Simulation summary

At the a learned potential level, Si<sub>23</sub>Al<sub>12.4</sub>O<sub>64.6</sub> glass shows a mass density ρ<sub>m</sub> of 2.350 g/cm3, an atom density of 70.275 atoms/nm³ and an average coordination number of the cations of 4.069.

According to HSE06, C on Al's site in amorphous HfAl2O5 (mean over sites) (remark: this method missed its lab check; a learned potential made the glass) has an ε<sub>vert</sub>(0→+1) − E<sub>VBM</sub> of 2.08 eV, a 0 → +1 charge transition level below the conduction band bottom, atoms fixed in the relaxed structure of charge state 0 of 3.65 eV, an ε<sub>vert</sub>(-1→0) − E<sub>VBM</sub> of 0.33 eV and a -1 → 0 charge transition level below the conduction band bottom, atoms fixed in the relaxed structure of charge state -1 of 5.45 eV.